DFT results

YbRu₃B₂ (P6/mmm)
functional: r²SCAN
states at Fermi level with spin-orbit coupling: 1.40 per eV per atom

SrSn₂P₂ (R3̄m)
functional: r²SCAN+rVV10
states at Fermi level with spin-orbit coupling: 0.03 per eV per atom

YbCoC₂ (Amm2)
functional: r²SCAN
states at Fermi level with spin-orbit coupling: 0.57 per eV per atom

TaPtTe₅ (Cmcm)
functional: r²SCAN+rVV10
states at Fermi level with spin-orbit coupling: 0.21 per eV per atom

SnTaS2 (P63/mmc)
functional: r²SCAN
states at Fermi level with spin-orbit coupling: 0.31 per eV per atom

ZrTeSe (C2/m)
functional: r²SCAN+rVV10
states at Fermi level with spin-orbit coupling: 0.07 per eV per atom

Ba3NiIr2O9 (P63/mmc)
functional: r²SCAN+U
states at Fermi level with spin-orbit coupling: 0.26 per eV per atom

ScOsGe (P6̄2m)
functional: r²SCAN
states at Fermi level with spin-orbit coupling: 0.19 per eV per atom

Th₃Au₃Pb₄ (I4̄3d)
functional: r²SCAN
states at Fermi level with spin-orbit coupling: 0.53 per eV per atom

La2Ir (P-3m1)
functional: r²SCAN+rVV10
states at Fermi level with spin-orbit coupling: 0.79 per eV per atom
cohesive energy with spin-orbit coupling: 5.62 eV/atom

HfZrAu (I4mm)
functional: r²SCAN
states at Fermi level with spin-orbit coupling: 0.37 per eV per atom

GdSnO (P4/nmm)
functional: r²SCAN
states at Fermi level with spin-orbit coupling: 0.20 per eV per atom

Hg₃Te₂Se (Imm2)
functional: r²SCAN+rVV10
states at Fermi level with spin-orbit coupling: 0.001 per eV per atom

Ni₂Fe₃Sn(PO₄)₆ (R3)
functional: r²SCAN
states at Fermi level with spin-orbit coupling: 0.16 per eV per atom

1T-SiTe₂
functional: r²SCAN+rVV10
states at Fermi level with spin-orbit coupling: 0.43 per eV per atom

BiSbAs₂ (R3m)
functional: r²SCAN+rVV10
states at Fermi level with spin-orbit coupling: 0.16 per eV per atom

VBi (Pmma)
functional: r²SCAN+rVV10
states at Fermi level with spin-orbit coupling: 0.52 per eV per atom

SnMoO₂ (C2/m)
functional: r²SCAN+rVV10
states at Fermi level with spin-orbit coupling: 0.15 per eV per atom

Bi12VO20 (I23)
functional: r²SCAN+U
states at Fermi level with spin-orbit coupling: 0.16 per eV per atom

NiPtIrO6 (P-31c)
functional: r²SCAN
states at Fermi level with spin-orbit coupling: 0.33 per eV per atom
cohesive energy with spin-orbit coupling: 4.44 eV/atom

Ba2MnReO6 (Fm-3m)
functional: r²SCAN+U
states at Fermi level with spin-orbit coupling: 0.30 per eV per atom

Hf₂InC MAX phase
functional: r²SCAN
states at Fermi level with spin-orbit coupling: 0.23 per eV per atom

Ba₂Ni₂Ir (R3̄m)
functional: r²SCAN+rVV10
states at Fermi level with spin-orbit coupling: 0.57 per eV per atom

BiTe (P3̄m1)
functional: r²SCAN+rVV10
states at Fermi level with spin-orbit coupling: 0.07 per eV per atom

GaBi (P4/nmm)
functional: r²SCAN+rVV10
states at Fermi level with spin-orbit coupling: 0.45 per eV per atom

Sc6FeTe2 (P-62m)
functional: r²SCAN
states at Fermi level with spin-orbit coupling: 0.84 per eV per atom

Ag₄TeSe₅ (I4/m)
functional: r²SCAN
states at Fermi level with spin-orbit coupling: 0.46 per eV per atom

hexagonal GeSb₄Te₇ (P3̄m1)
functional: r²SCAN+rVV10
states at Fermi level with spin-orbit coupling: 0.005 per eV per atom

LaIr₂B₂C (I4/mmm)
functional: r²SCAN
states at Fermi level with spin-orbit coupling: 0.38 per eV per atom
cohesive energy with spin-orbit coupling: 6.74 eV/atom

PuRh₃B₂ (P6/mmm)
functional: r²SCAN
states at Fermi level with spin-orbit coupling: 0.77 per eV per atom

ZrTeSeS (P2₁/m)
functional: r²SCAN+rVV10
states at Fermi level with spin-orbit coupling: 0.05 per eV per atom

VOTe (Pmmn)
functional: r²SCAN+rVV10
states at Fermi level with spin-orbit coupling: 0.32 per eV per atom